Calculated properties

According to GGA-PBEsol, the band of the rock of CH3 bonded to Si (the highest in wavenumber of 3 such; 3 modes per cell) at the reacting site before the step O-SiMe3* + AlMe3 → O-AlMe2* + SiMe4 (earlier: SiMe3(NMe2) binds at O-H and loses NMe2 as HNMe2) on OH-terminated α-cristobalite SiO₂(101) with 4.9 single Si-OH groups per nm² (1.6 nm² cell) (remark: not checked against measurements; rough, from few k-points) has an infrared intensity (per cell, summed over both in-plane directions) of 370 km/mol.